First-principles data

aqueous equilibrium [Ni(H2O)6]²⁺ + C2H4O7P2⁴⁻ ⇌ [Ni(C2H4O7P2)(H2O)4]²⁻ + 2 H2O, ligand, in any protonation state: 1-hydroxyethane-1,1-diphosphonate / PBE0-D3(BJ)/SMD//B3LYP-D4 with 12 explicit outer waters (remark: the same calculation in ωB97M-V/SMD missed its lab check; the method's mean absolute error on like measurements is 2.2 log units) / lg K for complex formation at 25 °C 14.8
[Y(H2O)8]³⁺(aq) + HO2⁻(aq) ⇌ [Y(HO2)(H2O)6]²⁺(aq) + 2 H2O, ligand, in any protonation state: peroxide / PBE0-D3(BJ)/SMD//B3LYP-D4 with 12 explicit outer waters (remark: the same calculation in ωB97M-V/SMD missed its lab check; the method's mean absolute error on like measurements is 2.2 log units) / lg K for complex formation at 25 °C 6.7
reaction [Ga(H2O)6]³⁺ + C7H3NO4²⁻ ⇌ [Ga(C7H3NO4)(H2O)3]⁺ + 3 H2O in aqueous solution, ligand, in any protonation state: dipicolinate / r²SCAN-D4/SMD//B3LYP-D4 with no outer waters (remark: the same calculation in ωB97M-V/SMD missed its lab check; the method's mean absolute error on like measurements is 8.8 log units) / lg K for complex formation at 25 °C 30.1
complex formation in aqueous solution according to [Cu(H2O)4]⁺ + NH3 ⇄ [Cu(NH3)(H2O)2]⁺ + 2 H2O / PBE0-D3(BJ)/SMD//B3LYP-D4 with no outer waters (remark: the same calculation in ωB97M-V/SMD missed its lab check; the method's mean absolute error on like measurements is 8.8 log units) / lg K for complex formation at 25 °C 10.1
[Al(H2O)6]³⁺(aq) + C6H8N3O2⁻(aq) ⇌ [Al(C6H8N3O2)(H2O)3]²⁺(aq) + 3 H2O, ligand, in any protonation state: L-histidinate / LC-ωPBE-D3(BJ)/SMD//B3LYP-D4 with no outer waters (remark: the same calculation in ωB97M-V/SMD missed its lab check; the method's mean absolute error on like measurements is 8.8 log units) / lg K for complex formation at 25 °C 29.7
the aqueous equilibrium [Sn(H2O)5]²⁺ + CH2N5⁻ ⇌ [Sn(CH3N5)(OH)(H2O)2]⁺ + 2 H2O, ligand, in any protonation state: 5-aminotetrazolate / ωB97M-V/SMD//B3LYP-D4 with 12 explicit outer waters plus a DLPNO-CCSD(T) correction found without them (remark: the same calculation in ωB97M-V/SMD missed its lab check; the method's mean absolute error on like measurements is 2.3 log units) / lg K for complex formation at 25 °C 1.7
aqueous equilibrium [Ce(H2O)9]⁴⁺ + H3SiO4⁻ ⇌ [Ce(H3SiO4)(H2O)7]³⁺ + 2 H2O, ligand, in any protonation state: silicate / r²SCAN-D4/SMD//B3LYP-D4 with no outer waters (remark: the same calculation in ωB97M-V/SMD missed its lab check; the method's mean absolute error on like measurements is 8.8 log units) / lg K for complex formation at 25 °C 24.7
reaction [Ru(H2O)6]³⁺ + C7H4O3²⁻ ⇌ [Ru(C7H4O3)(H2O)4]⁺ + 2 H2O in aqueous solution, ligand, in any protonation state: salicylate / ωB97M-V/SMD//B3LYP-D4 with 12 explicit outer waters (remark: this method missed its lab check; the method's mean absolute error on like measurements is 1.8 log units) / lg K for complex formation at 25 °C 18.4 / ΔG° of reaction at 25 °C -104.8 kJ/mol
complexation equilibrium [Sn(H2O)5]²⁺ + SO4²⁻ ⇌ [Sn(SO4)(H2O)3] + 2 H2O in water, ligand, in any protonation state: sulfate / LC-ωPBE-D3(BJ)/SMD//B3LYP-D4 with no outer waters (remark: the same calculation in ωB97M-V/SMD missed its lab check; the method's mean absolute error on like measurements is 8.8 log units) / lg K for complex formation at 25 °C 15.5
aqueous complex formation ([Cd(H2O)7]^2+ + NO3^- = [Cd(NO3)(H2O)5]^+ + 2 H2O), ligand, in any protonation state: nitrate / PBE0-D3(BJ)/SMD//B3LYP-D4 with 12 explicit outer waters (remark: the same calculation in ωB97M-V/SMD missed its lab check; the method's mean absolute error on like measurements is 2.2 log units) / lg K for complex formation at 25 °C 3.4
conversion of [FeF2(H2O)4] to [FeF3(H2O)2]⁻ in water by uptake of one F⁻ ion and loss of 2 H2O / PBE0-D3(BJ)/SMD//B3LYP-D4 with no outer waters (remark: the same calculation in ωB97M-V/SMD missed its lab check; the method's mean absolute error on like measurements is 8.8 log units) / lg K for complex formation at 25 °C 8.2
[Fe(H3SiO4)(H2O)5]²⁺ + H3SiO4⁻ = [Fe(H3SiO4)2(H2O)4]⁺ + H2O (aqueous), ligand, in any protonation state: silicate / ωB97M-V/SMD//B3LYP-D4 with no outer waters (remark: this method missed its lab check; the method's mean absolute error on like measurements is 8.1 log units) / lg K for complex formation at 25 °C 17.1 / ΔG° of reaction at 25 °C -97.4 kJ/mol
aqueous complex formation ([Pd(H2O)4]^2+ + C5H7O2^- = [Pd(C5H7O2)(H2O)2]^+ + 2 H2O), ligand, in any protonation state: acetylacetonate / ωB97M-V/SMD//B3LYP-D4 with 12 explicit outer waters (remark: this method missed its lab check; the method's mean absolute error on like measurements is 1.8 log units; a structure keeps a stray imaginary mode) / lg K for complex formation at 25 °C 14.6 / ΔG° of reaction at 25 °C -83.1 kJ/mol
reaction [Cu(H2O)4]⁺ + CHO2⁻ ⇌ [Cu(CHO2)(H2O)2] + 2 H2O in aqueous solution, ligand, in any protonation state: formate / ωB97M-V/SMD//B3LYP-D4 with no outer waters (remark: this method missed its lab check; the method's mean absolute error on like measurements is 8.1 log units) / lg K for complex formation at 25 °C 6.0 / ΔG° of reaction at 25 °C -34.0 kJ/mol
formation of [In(C6H5N3)(H2O)5]³⁺ from [In(H2O)6]³⁺ and C6H5N3 in water with loss of H2O, ligand, in any protonation state: benzotriazole / ωB97M-V/SMD//B3LYP-D4 with no outer waters (remark: this method missed its lab check; the method's mean absolute error on like measurements is 8.1 log units) / lg K for complex formation at 25 °C 0.4 / ΔG° of reaction at 25 °C -2.3 kJ/mol
aqueous equilibrium [ZnF3(H2O)2]⁻ + F⁻ ⇌ [ZnF4]²⁻ + 2 H2O / PBE0-D3(BJ)/SMD//B3LYP-D4 with no outer waters (remark: the same calculation in ωB97M-V/SMD missed its lab check; the method's mean absolute error on like measurements is 8.8 log units) / lg K for complex formation at 25 °C 11.9